Q: What does DFT-PBEsol give for Y4S4TeSe (C2/m, #12)?
A: The effective mass of electrons is 0.41 m0.

Q: What does mBJ give for CsMgAgSe2 (Cmme, #67)?
A: The effective mass of electrons is 0.45 m0.

Task: estimate the DFT-r2SCAN result for Sn5S2Se2Te (R3m, #160) (remark: doubtful: the gap is so narrow that the bands may be inverted).
Answer: effective mass of electrons 0.15 m0

Q: What does DFT-r2SCAN give for Be3Hg2Se3Te2 (Cm, #8)?
A: The effective mass of electrons is 0.16 m0.

Task: estimate the vdW-DF2 result for LaY2LuO6 (P3m1, #156).
Answer: effective mass of electrons 2.11 m0

Q: What does optPBE-vdW give for yttrium niobate (I41/amd, #141)?
A: The effective mass of electrons is 1.04 m0.

Task: estimate the DFT (LDA) result for InAl5As4P2 (P3m1, #156).
Answer: effective mass of electrons 0.38 m0

Task: estimate the rev-vdW-DF2 result for AlSiS3 (P-31m, #162).
Answer: effective mass of electrons 0.24 m0

Task: estimate the rev-vdW-DF2 result for silver metaborate (C2/m, #12).
Answer: effective mass of electrons 0.70 m0

Task: estimate the DFT-PBEsol result for ordered AlP0.4As0.6 (Imm2, #44) (remark: doubtful).
Answer: effective mass of electrons 0.33 m0

Q: What does DFT-HSE06 give for CaCdO2 (P3121, #152)?
A: The effective mass of electrons is 0.38 m0.

Q: What does PBEsol+D3 give for kesterite Cu2CdGeS4 (I-4)?
A: The effective mass of electrons is 0.09 m0.

Task: estimate the DFT-r2SCAN result for MgLi2SiSSe3 (Cm, #8) (remark: doubtful).
Answer: effective mass of electrons 0.30 m0

Q: What does r2SCAN+D3(BJ) give for LaNaOSe (P4/nmm) (remark: doubtful)?
A: The effective mass of electrons is 0.54 m0.

Task: estimate the HSEsol result for MgPb2ZnSe4 (P-42m, #111).
Answer: effective mass of electrons 0.29 m0

Q: What does DFT-r2SCAN give for Na2AgAsSe4 (I-4, #82)?
A: The effective mass of electrons is 4.15 m0.

Q: What does DFT-r2SCAN give for potassium azide (P4/mmm, #123)?
A: The effective mass of electrons is 0.71 m0.

Q: What does DFT-r2SCAN give for VPb2Cl6 (C2/m, #12)?
A: The effective mass of electrons is 1.01 m0.

Q: What does DFT-r2SCAN give for Cs2RuZnC6N6 (Fm-3m, #225) (remark: doubtful)?
A: The effective mass of electrons is 2.19 m0.

Q: What does DFT-r2SCAN give for AgZnInSe3 (Cm, #8)?
A: The effective mass of electrons is 0.08 m0.

Q: What does DFT-PBEsol give for Sr2BiSbO6 (R-3, #148)?
A: The effective mass of electrons is 0.49 m0.

Q: What does DFT-PBEsol give for MgP4O8 (P-1, #2) (remark: doubtful: two programs disagree under PBEsol)?
A: The effective mass of electrons is 4.18 m0.

Q: What does optB86b-vdW give for Sr2ZnO2Br2 (C2/m, #12)?
A: The effective mass of electrons is 0.36 m0.

Q: What does DFT-HSE06 give for Be2Al2Si2P5N (P1)?
A: The effective mass of electrons is 0.46 m0.

Q: What does DFT-r2SCAN give for AuCd2InS4 (I-42m, #121)?
A: The effective mass of electrons is 0.09 m0.

Task: estimate the mTASK result for Mg3VO4 (P2/c, #13) (remark: doubtful).
Answer: effective mass of electrons 2.58 m0

Q: What does PBEsol+U give for CdBe2S2Se (Imm2, #44)?
A: The effective mass of electrons is 0.44 m0.

Q: What does DFT-r2SCAN give for Ta3NbNi4Ga4 (P-43m, #215)?
A: The effective mass of electrons is 0.42 m0.

Task: estimate the DFT (LDA) result for MgZnC4N4S4 (I-4, #82) (remark: doubtful: it relaxed to a cell whose proportions differ from the given one's by over 8%).
Answer: effective mass of electrons 3.16 m0

Q: What does DFT-PBEsol give for LiFeF6 (R-3, #148) (remark: doubtful)?
A: The effective mass of electrons is 4.55 m0.

Task: estimate the r2SCAN+D3(BJ)-ATM result for Cs3Rb3H3BrCl2 (Cm, #8).
Answer: effective mass of electrons 0.51 m0

Q: What does DFT-HSE06 give for InAl4SbP4 (Cm) (remark: doubtful)?
A: The effective mass of electrons is 0.35 m0.